Calculated properties

CaSiGe (space group R3m, #160) by AM05 (remark: doubtful: it includes the strain energy of another functional's geometry) => energy of mixing from CaSi2 and CaGe2 in the R-3m structure 15.87 meV/atom